Simulation summary

At the r²SCAN level, Ta5N6 in P63/mcm shows a ρ of 13.53 g/cm3, an E_hull (compound itself excluded from the hull) of 17 meV per atom, an atomization energy per atom of 7.50 eV/atom and a density of states at the Fermi level of 0.35 per eV per atom.
According to r2SCAN+rVV10, GaLaSe2 in Pm has a ρ of 6.19 g/cm3, an E_hull (compound itself excluded from the hull) of 28 meV per atom and an atomization energy per atom of 4.78 eV/atom.
At the r2SCAN+rVV10 level, Ba3Bi2O9Te in P-3c1 shows a ρ of 7.49 g/cm3, an E_hull (compound itself excluded from the hull) of -8 meV per atom and an atomization energy per atom of 4.84 eV/atom.
According to r²SCAN, Heusler Co2MnSi has a ρ of 7.66 g/cm3, an E_hull (compound itself excluded from the hull) of -72 meV per atom, an atomization energy per atom of 4.83 eV/atom and a density of states at the Fermi level of 0.28 per eV per atom.
According to r²SCAN, DyCd in Pm-3m has a ρ of 8.86 g/cm3, an E_hull (compound itself excluded from the hull) of -56 meV per atom and a density of states at the Fermi level of 0.89 per eV per atom.
According to r2SCAN+U, infinite-layer SrFeO2 in P4/mmm has a ρ of 5.25 g/cm3 and an E_hull (compound itself excluded from the hull) of 26 meV per atom.
According to r²SCAN, Al4FeY in P21/m has a ρ of 4.03 g/cm3, an E_hull (compound itself excluded from the hull) of 99 meV per atom, an atomization energy per atom of 4.20 eV/atom and a density of states at the Fermi level of 0.32 per eV per atom.
According to r2SCAN+rVV10, Rb2NaTmCl6 in Fm-3m has a ρ of 3.35 g/cm3 and an E_hull (compound itself excluded from the hull) of 10 meV per atom.
According to r²SCAN, Ca6MoO8 in Fm-3m has a ρ of 3.64 g/cm3, an E_hull (compound itself excluded from the hull) of 35 meV per atom and an atomization energy per atom of 5.72 eV/atom.
According to r²SCAN, MgGeN2 in I-42d has a ρ of 4.43 g/cm3, an E_hull (compound itself excluded from the hull) of 27 meV per atom and an atomization energy per atom of 4.50 eV/atom. Experiment gives MgGeN2 (Pna21) a density of 4.41 g/cm³ (X-ray density, X-ray powder diffraction).
According to r²SCAN, SrAu3Al4 in P4/mmm has a ρ of 8.10 g/cm3, an E_hull (compound itself excluded from the hull) of -1 meV per atom, an atomization energy per atom of 3.92 eV/atom and a density of states at the Fermi level of 0.37 per eV per atom.
According to r²SCAN, InS2Te in R-3m has a ρ of 4.98 g/cm3, an E_hull (compound itself excluded from the hull) of 99 meV per atom, an atomization energy per atom of 3.02 eV/atom and a density of states at the Fermi level of 0.35 per eV per atom.
According to r²SCAN, Sc3Zr2In3 in Immm has a ρ of 6.09 g/cm3, an E_hull (compound itself excluded from the hull) of 21 meV per atom, an atomization energy per atom of 4.26 eV/atom and a density of states at the Fermi level of 0.65 per eV per atom.
At the r2SCAN+rVV10 level, YInTe3 in Ama2 shows a ρ of 5.16 g/cm3, an E_hull (compound itself excluded from the hull) of 41 meV per atom and an atomization energy per atom of 3.91 eV/atom.
According to r²SCAN, Co2In5Sc2Zr2 in Pbam has a ρ of 7.22 g/cm3, an E_hull (compound itself excluded from the hull) of 58 meV per atom, an atomization energy per atom of 4.09 eV/atom and a density of states at the Fermi level of 0.54 per eV per atom.
According to r2SCAN+U, manganese(II) metaphosphate in C2/c has a ρ of 3.24 g/cm3. Measurements on MnP2O6 (amorphous) find a density of 2.92 g/cm³ (melt-quenched glass).
At the r²SCAN level, Ni3Pt4Ta in I4/mmm shows a ρ of 17.06 g/cm3, an E_hull (compound itself excluded from the hull) of 29 meV per atom, an atomization energy per atom of 5.98 eV/atom and a density of states at the Fermi level of 0.67 per eV per atom.
According to r2SCAN+rVV10, GeHLaZn in P3m1 has a ρ of 6.68 g/cm3, an E_hull (compound itself excluded from the hull) of -87 meV per atom and an atomization energy per atom of 3.87 eV/atom.
According to r²SCAN, CClLa in C2/m has a ρ of 4.29 g/cm3, an E_hull (compound itself excluded from the hull) of 20 meV per atom, an atomization energy per atom of 5.80 eV/atom and a density of states at the Fermi level of 0.36 per eV per atom.
At the r²SCAN level, F22O4Te5 in I41/a shows a ρ of 3.94 g/cm3, an E_hull (compound itself excluded from the hull) of 1 meV per atom and an atomization energy per atom of 3.33 eV/atom.
According to GGA-PBEsol, PbZrO4 in P2/c has a ρ of 7.66 g/cm3 and an E_hull (compound itself excluded from the hull) of 44 meV per atom.
According to r2SCAN+rVV10, tetradymite (Bi2STe2) has a ρ of 7.31 g/cm3, an E_hull (compound itself excluded from the hull) of -10 meV per atom and an atomization energy per atom of 2.95 eV/atom. Experiment gives it a density of 7.3 g/cm³ (tetradymite).
According to r²SCAN, langasite-type STGS has a ρ of 5.10 g/cm3, an E_hull (compound itself excluded from the hull) of -20 meV per atom and an atomization energy per atom of 5.98 eV/atom. Experimentally, it has a density of 5.12 g/cm³ (langasite type, single crystal, 298 K).
At the r2SCAN+U level, FeIn3O10Ti2 in P21 shows a ρ of 5.96 g/cm3 and an E_hull (compound itself excluded from the hull) of 11 meV per atom.